DFT results

Task: estimate the DD-r²SCAN result for the C_La defect in hexagonal lanthanum oxide (net spin 1 μB at charge -2 and 2 μB at charge -3, in a metastable form at charge -3) (remark: it has rearranged away from the named sites; one charge is never the lowest (negative U); the same atoms are lower as another defect; one vibration describes it poorly; the host also self-traps holes; such values missed their lab check).
Answer: emission FWHM at 0 K for hole capture in charge state -3 0.42 eV